DFT results

compound; space group; system; theory; remark; result
HfTeHI; R3m; neutral I vacancy, 28-atom cell; r2SCAN+D3(BJ); -; "mean outward relaxation of the nearest neighbours around the defect -0.341 Å; displacement d_max of the most displaced host atom 0.724 Å"
Li2GeF6; P42/mnm; (100) surface, 9.2 Å film; HISS; -; computed energy gap 6.85 eV
marcasite-type RuN2; -; zinc replacing ruthenium (ZnRu), sublattice concentration 1/8; r2SCAN; -; substitutional energy 0.24 eV
Hf2 Pt3 S7 Se3; Cm; two-dimensional structure, number of layers: 1; HSEsol+SOC; -; electron affinity 4.55 eV
O7 Ru2 Sm2; Fd-3m; nitrogen replacing oxygen (NO) (next to 4 Sm), sublattice concentration 1/28; PBEsol; -; "density of states N(E) averaged over approximately E_F ± 0.4 eV 1.545 states/eV per atom; spin polarization near the Fermi level 67.78 %; total spin magnetic moment of the cell 36.18 Bohr magnetons; max. atomic spin moment m_s 4.978 Bohr magnetons"
MgTaRu2; Fm-3m; (110) surface, 6.6 Å film; PBEsol; -; density of states N(E) averaged over approximately E_F ± 0.2 eV 0.761 states/eV per atom
Ir2 La1 Sc1 Ti1; I-4m2; zirconium replacing scandium (ZrSc), sublattice concentration 1/5; mTASK; doubtful: the average over energy may be far from the value at the Fermi level itself, and can even change the other way; density of states N(E) averaged over approximately E_F ± 0.4 eV 0.806 states/eV per atom
RbAuBr4; P21/c; (001) surface, 17.5 Å film; PBEsol; -; surface energy per unit area 0.08 J m⁻²
Co5Ni2Al7; C2/m; -; WC; -; "density of states N(E) averaged over approximately E_F ± 0.4 eV 0.555 states/eV per atom; spin polarization near the Fermi level 5.46 %; max. atomic spin moment m_s 0.338 Bohr magnetons"
Al1 As3 In7 Sb5; P3m1; -; r2SCAN; -; computed HOMO-LUMO energy gap ΔE_HL 0.000 eV
InAlI4; P21/m; neutral In vacancy, 24-atom cell; r2SCAN+rVV10; -; "total spin magnetic moment of the cell 1 Bohr magnetons; max. atomic spin moment m_s 0.337 Bohr magnetons"
Ge5 Se2 Sn3 Te6; Cm; -; N12; -; "computed widest band gap in the vicinity of the Fermi level 0.284 eV; computed HOMO-LUMO energy gap ΔE_HL 0.284 eV"
SrNi4P2; P42/mnm; (001) surface, 8.7 Å film; PBEsol; -; density of states N(E) averaged over approximately E_F ± 0.2 eV 0.890 states/eV per atom
Mo1 Nb5; P4/mmm; (110)-oriented surface, thickness t = 4.6 Å; PBEsol; -; electron work function 4.48 eV
HfZr2ZnO; Cmc21; -; AM05; doubtful: it includes the strain energy of another functional's geometry; energy of mixing ΔE_mix (reference states: Zr3ZnO and Hf3ZnO, both in space group Cmcm) -1.153 meV atom⁻¹
MnIrPt2; P4/mmm; neutral Mn-on-Pt antisite, 32-atom cell, from the pure elements; PBEsol; -; formation energy -0.12 eV